Calculations on a substitutional Si impurity at the La site in hexagonal lanthanum(III) oxide (charge 0, spin 1/2, about Cs symmetry, nucleus: La with 7 O at 2.35 to 2.76 Å, 4.06 Å from the atom with the most spin, mean of 2 alike) with HSE (remark: hardly checked against measurements for such a metal; this charge is never the stable one; probably depends on the cell's size; the orbital term is left out, and may be large; the isotropic part lacks core polarization) yield a ¹³⁹La Fermi contact hyperfine coupling of 12.9 MHz and an anisotropic ¹³⁹La hyperfine coupling constant b (A∥ = a + 2b) of -0.23 MHz.